We ran TASK on an O vacancy with added S near the interface of amorphous Al2O3 on amorphous InGaZnO4 (5.1 Å into the amorphous Al2O3 from interface 1) (remark: one site in one model; includes a wider rearrangement of the stack; the same calculation in HSE06 missed its lab check) and found that its thermodynamic transition level ε(+4/+2) relative to the valence band maximum of amorphous InGaZnO4 is 0.46 eV.
We ran HSE06 on O vacancy in the vicinity of the a-InGaZnO4/a-SiO2 interface (model no. 2) (1.2 Å into the amorphous InGaZnO4 from interface 1, at a site bonded to 1 In + 2 Zn) (remark: one site in one model; one charge is only metastable; the defect moves or rebonds away from this site; a nearby site is lower; not converged with the cell's size; a lower structure may be missing; this method missed its lab check) and found that its thermodynamic transition level ε(+2/+1) relative to the valence band maximum of amorphous InGaZnO4 is 3.63 eV, its E_CBM(a-InGaZnO4) − ε(+2/+1) is -1.01 eV, its thermodynamic transition level ε(+2/+1) relative to the valence band maximum of amorphous SiO2 is 5.10 eV and its E_CBM(a-SiO2) − ε(+2/+1) is 2.37 eV.